Calculated properties

formula  space group  case  method  remark  result  measured
La3ScO6  Amm2  -  mTASK  -  theoretical largest energy gap near the Fermi level 5.527 eV; theoretical HOMO-LUMO energy gap ΔE_HL 5.527 eV  -
Zn8SeTe7  P3m1  -  GGA-PBEsol  -  theoretical largest energy gap near the Fermi level 0.720 eV; theoretical HOMO-LUMO energy gap ΔE_HL 0.720 eV  -
CaCu2SiS4  I-42m  neutral Si vacancy, 32-site supercell  DD-r2SCANH  -  theoretical largest energy gap near the Fermi level 1.908 eV; M_tot per cell 3.998 μB; maximum local spin moment 0.263 μB  -
BaWO4  P21/m  -  DD-r2SCANH  -  theoretical largest energy gap near the Fermi level 4.561 eV; theoretical HOMO-LUMO energy gap ΔE_HL 4.561 eV  -
Mg2C  Fm-3m  -  mBJ  -  theoretical largest energy gap near the Fermi level 1.536 eV; theoretical HOMO-LUMO energy gap ΔE_HL 1.536 eV  -
La2Y3LuO9  P3m1  neutral H interstitial, 45-atom cell  HSE  -  theoretical largest energy gap near the Fermi level 4.080 eV; theoretical HOMO-LUMO energy gap ΔE_HL 1.107 eV; M_tot per cell 1 μB; maximum local spin moment 0.143 μB  -
Cd5Zn2S6Se  R3m  neutral Zn-on-Cd antisite (site 3 of 5), 42-atom cell  HSE  -  theoretical largest energy gap near the Fermi level 2.118 eV; theoretical HOMO-LUMO energy gap ΔE_HL 2.118 eV  -
Ga2Al2As3Sb  Cmm2  Ge at the As position (site 1 of 2), site fraction 1/12  HSE  -  theoretical largest energy gap near the Fermi level 0.926 eV; theoretical HOMO-LUMO energy gap ΔE_HL 0.000 eV  -
ZnTa2O6  Imm2  Cl at the O position (site 2 of 3), site fraction 1/24  HSE  -  theoretical largest energy gap near the Fermi level 4.244 eV; theoretical HOMO-LUMO energy gap ΔE_HL 0.000 eV  undoped ZnTa2O6 (Pbcn): band gap 4.36 eV
InNbO4  P2/c  Pb at the Nb position, site fraction 1/4  r2SCAN+rVV10  -  theoretical largest energy gap near the Fermi level 2.891 eV; theoretical HOMO-LUMO energy gap ΔE_HL 0.000 eV  -
LiScPdSn  F-43m  Ga at the Sn position, site fraction 1/8  DFT-LDA  -  theoretical largest energy gap near the Fermi level 0.449 eV; theoretical HOMO-LUMO energy gap ΔE_HL 0.000 eV  -
Cs2PSe5  P-1  -  AM05  -  theoretical largest energy gap near the Fermi level 1.550 eV; theoretical HOMO-LUMO energy gap ΔE_HL 1.550 eV  -
wolframite InTaO4  P2/c  -  evGW0@PBEsol  -  theoretical largest energy gap near the Fermi level 5.519 eV; theoretical HOMO-LUMO energy gap ΔE_HL 5.519 eV  -
Ti3Ni4As4  I-42m  P substituting for As (site 2 of 2), 1 in 12  GGA-PBEsol  -  theoretical largest energy gap near the Fermi level 0.820 eV; theoretical HOMO-LUMO energy gap ΔE_HL 0.820 eV  -
BiSbSeTe2  -  sheet  HSE  -  theoretical largest energy gap near the Fermi level 1.190 eV; theoretical HOMO-LUMO energy gap ΔE_HL 1.190 eV  -
Al2PSb  I-42d  As at the Sb position, site fraction 1/16  GW (G₀W₀@r2SCAN)  -  theoretical largest energy gap near the Fermi level 1.729 eV; theoretical HOMO-LUMO energy gap ΔE_HL 1.729 eV  -
Ge3Si3N8  R3  Bi at the Ge position, site fraction 1/6  DD-RSH-CAM  doubtful  theoretical largest energy gap near the Fermi level 1.734 eV  -
Hf2TiGeO8  P2/m  neutral F at an interstitial site, 24-site supercell  HSE  -  theoretical largest energy gap near the Fermi level 2.045 eV; theoretical HOMO-LUMO energy gap ΔE_HL 1.352 eV; M_tot per cell 1 μB; maximum local spin moment 0.339 μB  -
Sr2OBr2  Ibam  N at the O position, site fraction 1/6  HSE  doubtful  theoretical largest energy gap near the Fermi level 2.284 eV  -
LaScGeO5  C2/c  -  r2SCAN+D3(BJ)  -  theoretical largest energy gap near the Fermi level 4.584 eV; theoretical HOMO-LUMO energy gap ΔE_HL 4.584 eV  -
Cu2Te2O5Cl2  P-4  -  TASK  not the ground state  theoretical largest energy gap near the Fermi level 1.710 eV; theoretical HOMO-LUMO energy gap ΔE_HL 1.009 eV  -
SrPb2Ti3O9  Pm  neutral Pb vacancy (site 1 of 2), 30-atom cell  BLYP  doubtful  theoretical largest energy gap near the Fermi level 0.913 eV  -
Al2B4N5As  R3  Cd substituting for Al (site 2 of 2), 1 in 8  GGA-PBEsol  -  theoretical largest energy gap near the Fermi level 2.703 eV; theoretical HOMO-LUMO energy gap ΔE_HL 0.086 eV  -
GaAl6P3As4  Imm2  neutral Al vacancy (site 1 of 6), 28-site supercell  GGA-PBEsol  -  theoretical largest energy gap near the Fermi level 0.839 eV; theoretical HOMO-LUMO energy gap ΔE_HL 0.000 eV  -